DFT results

* tetragonal Li3PS4 in I-42m, (100) facet, 8.3 Å thick film: DFT-PBEsol computed band gap 2.03 eV
* rhombohedral BiSbSeTe2 in R3m, sheet, layer number N = 1: PBE0@PBE (remark: doubtful) VBM depth below vacuum 5.62 eV
* rhombohedral ScKO2 in R-3m, (11-20) facet, 4.8 Å thick film: DFT-PBEsol computed band gap 2.67 eV
* tetragonal Cu2As in P4/nmm, (100) facet, 7.5 Å thick film: DFT-PBEsol average DOS within approximately ±0.2 eV of the Fermi level 0.510 states/eV per atom
* monoclinic CoFeO4 in P2/m: PBE+D3(BJ) volume per atom 10.3 Å³ per atom
* orthorhombic TiMgGeO5 in Amm2, magnesium-site silver (site 2 of 2), 1 in every 6 substituted: DFT-PBEsol (remark: doubtful) computed maximum gap around the Fermi energy 1.281 eV, computed occupied-unoccupied gap 0.340 eV
* rhombohedral NiBrI in R3m, neutral hydrogen interstitial, 24-atom simulation cell: DFT (LDA) M_tot per cell 1.076 μ_B, max. atomic spin moment m_s 1.202 μ_B
* orthorhombic MoTiP2 in Imm2, (010) facet, 5.0 Å thick film: DFT-PBE surface energy 2.43 J m-2
* MnFeGe2 in P21: DFT-PBE formation energy per atom -0.10 eV atom⁻¹
* ZrPtSb2Br2 in Pm, sheet, 1 layer: rVV10 (remark: doubtful: the cells may differ in a second way, such as a distortion that only some of them made, so their differences needn't come from the stated change) cleavage energy 0.16 J m-2
* trigonal MoWNb in P3m1, (11-20) facet, 9.0 Å thick film: DFT-PBEsol mean nearest-neighbour distance 2.665 angstrom, distance between the top and bottom atomic planes of the slab 6.775 angstrom, shortest interatomic distance 2.638 angstrom
* tetragonal V2CB in P4/mmm, (110) facet, 8.4 Å thick film: DFT (LDA) computed band gap 0.00 eV
* In2AlSb2As in P3m1, Cd substituting for In (next to 3 As and 1 Sb), 12.5% Cd: DFT (LDA) computed occupied-unoccupied gap 0.000 eV
* monoclinic ScInO3 in C2/m, (100) facet, 11.5 Å thick film: CHGNet 0.3.0+D3(BJ) (machine-learned potential) surface energy 0.94 J m-2
* tetragonal Nb2ScLaO8 in I-4: DFT-PBE (remark: doubtful: it includes the strain energy of another functional's geometry) formation energy per atom -3.06 eV atom⁻¹
* rhombohedral Al2Mg3O6 in R3m, neutral magnesium vacancy defect (site 2 of 3), 44-atom simulation cell, with respect to the elemental phases: SevenNet-0 (machine-learned potential) formation enthalpy 7.63 eV
* wurtzite AlP in P63mc, (11-20) surface, 13.5 Å film: DFT (r2SCAN) surface energy 0.95 J m-2
* MnVO4 in Cmmm, (100) surface, 12.6 Å film: rev-vdW-DF2 net magnetic moment μ 0.54 Bohr magnetons per atom
* orthorhombic MnP in Pnma, (001) facet, 11.7 Å thick film: rVV10 WF 5.12 eV
* rhombohedral Mg8TeS3Se4 in R-3m: DFT-PBEsol second-order elastic constant C12 36.27 GPa, second-order elastic constant C13 36.94 GPa, second-order elastic constant C33 125.3 GPa, second-order elastic constant C44 45.35 GPa, Hill-averaged Poisson ratio 0.224, aggregate compressional wave velocity V_P 5.738 km s⁻¹
* cubic TiCo in Pm-3m, (110) facet, 16.6 Å thick film: RPBE (remark: doubtful) average DOS within approximately ±0.2 eV of the Fermi level 0.826 states/eV per atom
* Cd4Mg2S3Se3 in P-3m1, Ag substituting for Cd (next to 3 S and 3 Se), 25% Ag: DFT (r2SCAN) (remark: doubtful) average DOS within approximately ±0.4 eV of the Fermi level 0.296 states/eV per atom
* zinc-blende CuCl, (110) facet, 5.6 Å thick film: hybrid DFT (HSE06) electron affinity 3.54 eV
* orthorhombic Al2CuMg in Cmcm, (010) facet, 9.2 Å thick film: PBE+D4 (remark: doubtful: it includes the strain energy of another functional's geometry) surface energy 1.25 J m-2